Computed values

At the HISS level, the (001) Sc₃Se₂S surface (space group Immm) (slab thickness = 11.4 Å) shows a density of states within about 0.2 eV of the Fermi level of 0.364 states/eV per atom.
At the PET-OMAD-S (machine-learned potential) level, the (010) eta-AuSn₄ surface (space group Ccce) (slab thickness = 11.8 Å) shows a surface energy of 0.41 J/m2.
At the LDA level, the (010) MoNiB₂ surface (space group P2₁/m) (slab thickness = 9.1 Å) shows a work function of 5.08 eV.
According to MACE-MPA-0 (machine-learned potential), CsRbPtC2 (space group P3m1) has a shear modulus (Hill average) of 13.87 GPa, a Young's modulus (Hill average) of 36.96 GPa, an elastic constant C11 of 34.72 GPa, an elastic constant C12 of 20.85 GPa, an elastic constant C13 of 5.85 GPa and an elastic constant C33 of 289.5 GPa.
At the PBEsol level, a Fe dopant on a Nb site in D022 niobium trialuminide (space group I4/mmm) (substituted fraction x = 1/9) shows a lattice constant a of 3.819 Å, a lattice constant c of 8.495 Å, a mean distance from the doped site to its 12 nearest neighbours of 2.772 Å and a change in volume per atom of -1.072 %.
At the HSE06 level, a (110)-oriented film of Zr₃RhN (approximately 9 Å thick, indexed in the ordered unit cell, with Hf on the outermost Zr sites) shows a computed band gap of 0.00 eV.
According to PBEsol, the (001) Au₂Al surface (space group I4₁/amd) (slab thickness = 5.7 Å) (remark: doubtful) has a surface energy of 0.76 J/m2.
According to LDA, the neutral O self-interstitial in V₆WO₁₂ (space group R3̄) (38-atom supercell, referenced to the pure elements) (remark: doubtful: it includes the strain energy of another functional's geometry) has a formation energy of -3.12 eV.
At the r2SCAN level, DyAl (space group Pm3̄m) shows a magnetic moment of 2.42 μB/atom.
At the WC level, Ni3S2 (space group R32) shows a density of states within about 0.2 eV of the Fermi level of 0.399 states/eV per atom.
At the GAM level, Co₄Pt₅Ni (space group P4/mmm) shows a magnetic moment of 1.11 μB/atom.
At the r2SCAN level, the (101) La₄YAu₅ surface (space group P4/mmm) (slab thickness = 14.4 Å) shows a mean distance to the nearest neighbour of 3.077 Å, a distance between the film's outermost nuclei of 13.61 Å and a shortest distance between two atoms of 2.970 Å.
According to EAM (force field), TiPtCu₄ (space group F4̄3m) has a bulk modulus of 166 GPa.
At the LDA level, the (110) Cr₃Pd₂ surface (space group I4/mmm) (slab thickness = 3.9 Å) (remark: doubtful: it includes the strain energy of another functional's geometry) shows a surface energy of 2.42 J/m2.
According to r2SCAN+SOC, the (112̄0) YbZn₂As₂ surface (space group P3̄m1) (slab thickness = 8.3 Å) has a computed smallest direct gap of 0.177 eV.
According to r2SCAN, LaAlNb2O8 (space group P2) (remark: doubtful) has a hole mass (harmonic mean over directions) of 1.328 m_e.
According to PBEsol, neutral Ag on the Cu site (site 2 of 2) in AgCu₂I₄ (space group I4̄) (calculated in a cell of 35 atoms) has a density of states within about 0.4 eV of the Fermi level of 0.673 states/eV per atom.
According to rVV10, W2S3Te (space group P2/m) has a computed band gap of 0.61 eV.
At the r2SCAN level, a N dopant on an O site in cubic spinel CuRh₂O₄ (substituted fraction x = 1/16) (remark: doubtful: the cells may differ in a second way, such as a distortion that only some of them made, so their differences needn't come from the stated change) shows a substitution energy of 2.34 eV.
At the rMS-RPBEl level, Ba₃ScFe₂O₉ (space group P3̄m1) shows a density of states within about 0.4 eV of the Fermi level of 0.190 states/eV per atom, a spin polarisation near the Fermi level of 45.35 % and a largest spin moment on one atom of 2.901 μB.
According to PBEsol, SrMgPd2Ga (space group I-4m2) has a formation energy of -0.62 eV/atom.
At the r2SCAN level, ThCr2Si2-type NpCo₂Si₂ (remark: not the ground state) shows a density of states within about 0.4 eV of the Fermi level of 0.815 states/eV per atom, a spin polarisation near the Fermi level of 40.37 % and a largest spin moment on one atom of 3.321 μB.
According to PBEsol, Zr3TiMo2N6 (space group P-1) has a density of states within about 0.4 eV of the Fermi level of 0.421 states/eV per atom.
According to PBEsol, a neutral Cu vacancy (4-fold site) in Cu7BiO12 (space group Im-3) (40-atom cell) has a density of states within about 0.4 eV of the Fermi level of 0.576 states/eV per atom.